Zr₃Ag₂B₄ in #166
functional: r²SCAN
volume per atom: 13.5 Å³ per atom